First-principles data

rock-salt zirconium mononitride (Fm3̄m, cubic), +1.5% biaxial strain in the (001) plane | RPBE | lowest optical phonon at the zone centre (negative if imaginary) 423.3 cm⁻¹
Ge₂Sb₄Se₃Te₅ (R3m, rhombohedral) | LDA | volume 28 Å³ per atom